{"compound": "2H-aluminum nitride", "system": "Sn_Al, most favourable atomic arrangement for each defect charge", "method": "DD-r2SCAN", "remark": "not checked against measurements", "transition level above valence band (+1/-1) [eV]": 5.15, "pressure coefficient of the transition level's height above the valence band (+1/-1) [meV/GPa]": 21, "pressure coefficient of the transition level's depth below the conduction band (+1/-1) [meV/GPa]": 23}